VOsSi [#62], no spin
functional: r2SCAN
calculated bandgap energy: 0.00 eV

Mg2Zr4TcNi3 [#38]
functional: the learned potential PET-OMATPES, at its own relaxed structure and not DFT's
volume after relaxation with a machine learning potential: 17.64 Å^3/atom
formation energy ΔE_f with structures relaxed and evaluated by a machine-learned interatomic potential: -0.285 eV per atom
formation energy with respect to competing phases, with relaxations and energies from the same ML interatomic potential: 82 meV/atom